Computed values

We ran EAM (force field) on hexagonal close-packed Ag (-1.5% equibiaxial strain in (0001)) (remark: without LO-TO splitting) and found that its maximum zone-center phonon frequency (no LO-TO splitting) is 170 cm-1.

We ran DFT-PBEsol on zinc-blende GaN (+1.2% equibiaxial strain in (001)) and found that its elastic strain energy is 2.498 meV/atom and its ⟨σ∥⟩ (tension positive) is 2.979 GPa.

We ran PET-OMat-S (machine-learned potential) on B2 NiMn (Pm-3m, no. 221) (applied [001]–[110] shear of +4.5%) and found that its elastic strain energy is 7.680 meV/atom and its tangential stress is 4.452 GPa.

We ran DFT (r2SCAN) on TaVO4 (Cmmm) and found that its density of states within about 0.2 eV of the Fermi energy is 0.342 states/eV per atom, its near-EF spin polarization is 96.98 % and its maximum atom-resolved spin moment is 1.479 Bohr magnetons.